DFT results

Hf2ZrTaCo8 (space group R3m, No. 160) by DFT (r2SCAN) => log moment slope with log volume 1.56, hydrostatic bulk modulus 191 GPa
Gd2Be2GeO7 (space group P-421m, No. 113), 155Gd Mössbauer resonance by DFT (r2SCAN) => isomer shift against a source in SmPd3 (Gd) 0.57 mm/s, quadrupole coupling (Gd) -10.28 mm/s, field gradient Vzz (Gd) -23.4 ×10²¹ V/m², field gradient's asymmetry (Gd) 0.01
MnFe5Co6 (space group Immm, No. 71) by DFT (r2SCAN) => states at the Fermi level 0.18 per eV per atom
Mn5SnO8 (space group C2, No. 5) by r2SCAN+U => mean Bader basin volume (Mn) 9.4 Å³, mean Bader basin volume (Sn) 13.5 Å³, mean Bader basin volume (O) 13.2 Å³